First-principles data

PtTa4Si in P4/mcc by r²SCAN -> mean imaginary dielectric constant ε₂ due to interband transitions at wavelengths of 800 to 2500 nm 38
CsLiGd2S4 in Cmcm by r²SCAN+rVV10 shifted to the HSE06 gap -> RI (long-wavelength limit) 2.27, ε_inf 5.13, n at 589 nm 2.39, long-wavelength Δn 0.046, Δn(589 nm) 0.062, Abbe number (νd) 13
Sn3MgBa4O12 in Im-3m by HSE06 -> calculated band gap 0.00 eV
LaGaP2O8 in P-3 by r²SCAN -> shortest P–O distance 1.53 Å, shortest Ga–O distance 1.94 Å, shortest La–O distance 2.67 Å
FeDy6Te2 in P-62m by r²SCAN+rVV10 -> size of the spin moment μS per iron atom with spin-orbit interaction, neglecting 4f moments 2.47 μ_B, total spin moment without the 4f contribution (with SOC) 1.20 μB per formula unit
Sn2SeS in Pmn21 by r²SCAN+rVV10 -> stiffness matrix element C44 23.3 GPa, stiffness matrix element C55 36.7 GPa, stiffness matrix element C66 23.1 GPa
AuAgRhSc in Pmmm by r²SCAN -> EFG tensor eigenvalue Vzz for Ag -5.79 ×10²¹ V/m², (Vxx − Vyy)/Vzz at the Ag site 0.54
Cu2Sr2Ba in P4/mbm by r²SCAN -> optical dielectric constant (real part, 633 nm) -6.4, imaginary permittivity ε″ at 633 nm 13
CoNiO3 in P-1 by r²SCAN+U -> EFG tensor eigenvalue Vzz for Ni 1.21 ×10²¹ V/m², (Vxx − Vyy)/Vzz at the Ni site 0.46, size of the Ni NMR quadrupolar coupling CQ 4.76 MHz, highest ν_NQR(Ni) 2.46 MHz, EFG tensor eigenvalue Vzz for Co -15.1 ×10²¹ V/m², (Vxx − Vyy)/Vzz at the Co site 0.09
AlAgLa4 in P4/mmm by r²SCAN -> net magnetization 0.40 μB per atom
ZnMgY2 in P4/mmm by r²SCAN -> N(EF) 1.00 per eV per atom
Pt8RhFe2 in C2/m by r²SCAN -> enthalpy of formation -0.19 eV atom⁻¹
WNb11 in Immm by r²SCAN -> interband imaginary permittivity ε″ at 0.5 eV 71, interband imaginary permittivity ε″ at 0.75 eV 19, interband imaginary permittivity ε″ at 1 eV 12, interband imaginary permittivity ε″ at 1.25 eV 13, interband imaginary permittivity ε″ at 1.5 eV 15, interband imaginary permittivity ε″ at 2 eV 20
La4Rh8P9 in Cmcm by r²SCAN -> reflectance (λ = 450 nm) 44 %, reflectance (λ = 550 nm) 46 %, reflectance (λ = 633 nm) 47 %, reflectance (λ = 650 nm) 47 %
C15 Ni2Lu by r²SCAN -> electron occupation of the 5d subshell per lutetium atom 2.4, normalized first moment of the occupied Lu 5d projected density of states about EF -2.76 eV, electron occupation of the 4f subshell per lutetium atom 14, normalized first moment of the occupied Lu 4f projected density of states about EF -4.66 eV, electron occupation of the 3d subshell per nickel atom 8.8, normalized first moment of the occupied Ni 3d projected density of states about EF -1.96 eV
NbAlBa2S6 in R-3m by r²SCAN -> atomic volume 23.1 Å³ per atom
RhNbTiHf in P4mm by r²SCAN -> enthalpy of formation -0.44 eV atom⁻¹
CuCeTlS3 in Cmcm by r²SCAN -> valence-band separation Ev1 − Ev2 0.00 eV
GaMnNa2F8 in Cmmm by r²SCAN+U -> atomic volume 12.6 Å³ per atom
Bi2Mg6AsN in Fm-3m by r²SCAN -> me* 0.06 mₑ
Sr2InGaTe5 in Cmc21 by r²SCAN+rVV10 -> valence-band separation Ev1 − Ev2 0.00 eV
Y2Se in Cmcm by r²SCAN+rVV10 -> mean imaginary dielectric constant ε₂ due to interband transitions at wavelengths of 800 to 2500 nm 14
Ga2Au2AgCu2 in C2/m by r²SCAN -> EFG tensor eigenvalue Vzz for Ga -1.86 ×10²¹ V/m², (Vxx − Vyy)/Vzz at the Ga site 0.49, size of the Ga NMR quadrupolar coupling CQ 7.70 MHz, highest ν_NQR(Ga) 4.00 MHz
Pt5RhY2 in Pbam by r²SCAN -> N(EF) 0.89 per eV per atom